First-principles data

* Hf₂ZrTiSe₈ (space group C2/m, No. 12), vanadium substituting for hafnium, 1 in 8: r2SCAN+D3(BJ) (remark: doubtful: the moment doesn't fit the electron count, so bands are partly filled on this k-mesh) total spin magnetic moment of the cell 1.75 μB, largest on-site spin moment 1.720 μB
* Nb2Pd9Zn (space group P4/mmm), neutral Pd vacancy (site 2 of 4), 24-atom cell: PBEsol (remark: doubtful: the average over energy may be far from the value at the Fermi level itself, and can even change the other way) N(E) within ~0.4 eV of E_F 0.494 states/eV per atom
* InSiTe₃ (space group P3̄1m, No. 162), 2D sheet, 3 layers: r2SCAN+D3(BJ) electron band mass 0.28 m_e
* WMo₃Se₆Te₂ (space group Cm, No. 8), neutral vacant selenium site (site 6 of 6), 24-atom cell: r2SCAN+rVV10 mean outward NN displacement Δr around the defect -0.069 Å, maximum host-atom displacement 0.088 Å